First-principles data

* the reaction CH3O* → CH3* + O* on Al/Ru-terminated RuAl(110): optB88-vdW//rev-vdW-DF2 (remark: the same calculation in rev-vdW-DF2 missed its lab check) activation barrier from the adsorbed reactant 1.14 eV
* reaction Si2H6* → 2 SiH3* on Ru/Si-terminated CsCl-type RuSi(110) precovered with 6.2 CO per nm², 0.97 nm² cell: r2SCAN+rVV10//rev-vdW-DF2 (remark: the same calculation in rev-vdW-DF2 missed its lab check on clean surfaces' barriers; an adsorbate has partly split; an adsorbed state may be short-lived; it may split as it lands) activation barrier from the adsorbed reactant 0.73 eV
* dissociation of adsorbed Al(N(CH₃)₂)2(Cp) into adsorbed Al(N(CH₃)₂)2 and adsorbed Cp on Al/Rh-terminated RhAl(110): optB88-vdW//rev-vdW-DF2 (remark: the same calculation in rev-vdW-DF2 missed its lab check; an adsorbate's ring lies on the surface, and has nearly left its metal; an earlier saddle may be higher; the top lies below the separated reactants or products) activation barrier from the adsorbed reactant -0.10 eV
* the reaction SiH3Cl* → SiH2Cl* + H* on Ni/Si-terminated NiSi(111) precovered with 8.6 CO per nm², 1.16 nm² cell: RPBE//rev-vdW-DF2 (remark: the surface itself rearranges; the reactant is unbound in this method, so this means little) activation barrier from the adsorbed reactant 1.37 eV
* Br loss from MoBr₄* to give MoBr₃* and Br* on the Si-terminated (110) facet of Mo₃Si already carrying 5.9 I adatoms per nm², 1.35 nm² cell: RPBE//rev-vdW-DF2 (remark: an adsorbed state may be short-lived; the reactant is unbound in this method, so this means little) activation barrier from the adsorbed reactant 1.33 eV
* the reaction SiIN(C(CH3)(NCH(CH3)2))(CH(CH3)2)* → SiN(C(CH3)(NCH(CH3)2))(CH(CH3)2)* + I* on Co/Si-terminated CoSi2(110): optB88-vdW//rev-vdW-DF2 (remark: the same calculation in rev-vdW-DF2 missed its lab check; the barrier may be too low, as DFT didn't follow the whole path) activation barrier from the adsorbed reactant 0.27 eV
* the reaction SiH4* → SiH3* + H* on Si-terminated C54-TiSi2(111) precovered with 10.3 CH3 per nm², 1.36 nm² cell: rev-vdW-DF2 (remark: this method missed its lab check on clean surfaces' barriers; the surface itself rearranges; the layer has a lower arrangement that the search missed; may include a further rebuilding of the surface) activation barrier from the adsorbed reactant 0.86 eV
* reaction HfH(NH2)(Cp)* → HfH(NH2)* + (Cp)* on Hf/N-terminated HfN(100): rev-vdW-DF2 (remark: this method missed its lab check; a much lower path may exist; DFT didn't follow the whole path) activation barrier from the adsorbed reactant 1.56 eV
* SiF₂CH₃* → CH₃* + SiF₂* on the Mo/Si-terminated tetragonal MoSi₂(110) surface: RPBE//rev-vdW-DF2 activation barrier from the adsorbed reactant 1.05 eV
* reaction Ru(hfac)2(CO)2* → Ru(hfac)(CO)2* + hfac* on Ru(0001), hfac: hexafluoroacetylacetonate: rev-vdW-DF2 (remark: this method missed its lab check; the saddle is mainly another motion than the bond's breaking) activation barrier from the adsorbed reactant 1.09 eV, energy of the transition state relative to the gas-phase reactant -2.26 eV
* I atom transfer from adsorbed SiH₂I₂ to the Si-terminated Mo₅Si₃(110) surface, leaving SiH₂I*: r2SCAN+rVV10//rev-vdW-DF2 (remark: the same calculation in rev-vdW-DF2 missed its lab check; the barrier may be too low, as DFT didn't follow the whole path; it probably has a faster way to split) activation barrier from the adsorbed reactant 0.45 eV, energy of the transition state relative to the gas-phase reactant -1.65 eV
* *MoF₆ → *MoF₅ + *F on CH₃*-precovered Mo(321), 5.4 CH₃* nm⁻², 1.11 nm² cell: r2SCAN+rVV10//rev-vdW-DF2 (remark: the same calculation in rev-vdW-DF2 missed its lab check on clean surfaces' barriers; it may split as it lands; further bonds break past the saddle) activation barrier from the adsorbed reactant 0.00 eV
* the reaction CH3CH2I* → C2H5* + I* on Ir(111) precovered with 1.9 (EtCp) per nm², 1.61 nm² cell: RPBE//rev-vdW-DF2 (remark: further bonds break past the saddle) activation barrier from the adsorbed reactant 0.56 eV, reverse activation barrier from the separately adsorbed products 1.40 eV
* CNH* → NH* + C* on Al-terminated Ni₂Al₃(101̄1): r2SCAN+rVV10//rev-vdW-DF2 (remark: the same calculation in rev-vdW-DF2 missed its lab check) activation barrier from the adsorbed reactant 1.13 eV
* the reaction AlClF* → AlF* + Cl* on Al-terminated D023-ZrAl3(110): RPBE//rev-vdW-DF2 activation barrier from the adsorbed reactant 0.37 eV
* reaction Al(N(CH₃)₂)3* → Al(N(CH₃)₂)2* + N(CH₃)₂* on Al/Sc-terminated Al₃Sc(111) precovered with 5.4 I per nm², 2.03 nm² cell: optB88-vdW//rev-vdW-DF2 (remark: the same calculation in rev-vdW-DF2 missed its lab check on clean surfaces' barriers; the surface itself rearranges) activation barrier from the adsorbed reactant 1.03 eV